ZrTa2VSi2 (Cm, no. 8) was studied in HSE06, where its density of electronic states g(E) within roughly 0.2 eV on either side of the Fermi level equals 0.546 states/eV per atom.

PdCoIn2 (Fm-3m, no. 225) was studied in PBEsol+SOC, where its density of electronic states g(E) within roughly 0.2 eV on either side of the Fermi level equals 0.679 states/eV per atom, its highest spin magnetic moment among all atomic sites equals 0.873 μB and its largest absolute orbital contribution to an atom's magnetic moment equals 0.095 μB.

Y2Si3Al3 (Pmmm, no. 47) was studied in LDA (VWN), where its density of electronic states g(E) within roughly 0.2 eV on either side of the Fermi level equals 0.418 states/eV per atom.

Within PBEsol, PdSi2P3 (Imm2, no. 44) is found to have a density of electronic states g(E) within roughly 0.2 eV on either side of the Fermi level of 0.139 states/eV per atom, a Hill shear modulus of 49.95 GPa, an isotropic Young's modulus in the Voigt–Reuss–Hill (VRH) scheme of 130.1 GPa, a ħω_p (directional average) of 2.141 eV, a bulk resistivity × MFP, directional mean of 53.70 10⁻¹⁶ Ω m² and an isotropic Poisson ratio (VRH) of 0.302.